## Li3Al2GaO6 in C2/m
RPA@r2SCAN results
remark: doubtful: it includes the strain energy of another functional's geometry
energy relative to the composition-weighted average of LiAlO$_{2}$ and LiGaO$_{2}$ in their R$\bar{3}$m forms: 7.161 meV per atom